Computed values

WMoS2Te2 [Cm], sheet, 2 layers by PET-OMat-S+D3(BJ) (machine-learned potential) → cleavage energy 0.5 J/m2
MoVS₄ [Pmmn], free-standing 2D crystal, 1L by LDA → cleavage energy 0.4 J/m2
LaI₃ (lanthanum iodide) [R3̄], free-standing 2D crystal, layer count 2 by PBE+D3(BJ) → cleavage energy 0.2 J/m2
NbS₂ (niobium disulfide) [P6₃/mmc], free-standing 2D crystal, 1L by PBE+D3(BJ) → cleavage energy 0.6 J/m2
ordered W₀.₅Mo₀.₅Se₁.₇₅Te₀.₂₅ [Pm], free-standing 2D crystal, 1L by PBE+D3(BJ) → cleavage energy 0.6 J/m2
ordered W₀.₅Mo₀.₅O₃ [Pmc2₁], free-standing 2D crystal, 1L by PBE (remark: doubtful: it includes the strain energy of another functional's geometry) → cleavage energy -0.1 J/m2
ordered In₀.₅Ga₀.₅Se₀.₅Te₀.₅ [R3m], free-standing 2D crystal, layer count 3 by LDA → cleavage energy 0.2 J/m2
Li₂TeO₃ (lithium tellurite) [C2/c], free-standing 2D crystal, layer count 2 by PBE+D3(BJ) → cleavage energy 0.4 J/m2
2H-WSSe [P63mc], sheet, 1 layer by LDA → cleavage energy 0.2 J/m2
1T-HfS2 [P-3m1], sheet, 2 layers by rev-vdW-DF2 → cleavage energy 0.3 J/m2
Sn2SSe2Te [Pm], sheet, 2 layers by r2SCAN+D3(BJ) → cleavage energy 0.3 J/m2
MoSSe [Cm], free-standing 2D crystal, 1L by PBE+D3(BJ) → cleavage energy 0.5 J/m2
ordered In₀.₅Ga₀.₅Se [P6₃mc], free-standing 2D crystal, layer count 3 by PET-OMat-S+D3(BJ) (machine-learned potential) → cleavage energy 0.3 J/m2
1T-vanadium disulfide, free-standing 2D crystal, layer count 4 by rev-vdW-DF2 → cleavage energy 0.5 J/m2
β-GaS [P63/mmc], sheet, 3 layers by MACE-MPA-0+D3(BJ) (machine-learned potential) → cleavage energy 0.3 J/m2
ordered NiPS₁.₅Te₁.₅ [Cm], free-standing 2D crystal, 1L by rev-vdW-DF2 → cleavage energy 0.3 J/m2
ZnCl2 [R-3m], sheet, 3 layers by rev-vdW-DF2 → cleavage energy 0.2 J/m2
ZrSSe [P3̄m1], free-standing 2D crystal, layer count 4 by PET-OMat-S+D3(BJ) (machine-learned potential) → cleavage energy 0.4 J/m2
orthorhombic germanium monosulfide, free-standing 2D crystal, layer count 3 by LDA → cleavage energy 0.6 J/m2
Zn₃SiSe [P3m1], free-standing 2D crystal, layer count 3 by LDA → cleavage energy 0.5 J/m2
PbTiBr₆ [R3], free-standing 2D crystal, layer count 2 by PBE+D3(BJ) → cleavage energy 0.2 J/m2
1T-tin diselenide, free-standing 2D crystal, 1L by PBEsol+D3(BJ) → cleavage energy 0.7 J/m2
ordered GeS₀.₅Se₀.₅ [P2₁/m], free-standing 2D crystal, layer count 4 by rev-vdW-DF2 → cleavage energy 0.5 J/m2
ordered Sn₀.₅Ge₀.₅Se [Pmc2₁], free-standing 2D crystal, layer count 3 by rev-vdW-DF2 → cleavage energy 0.6 J/m2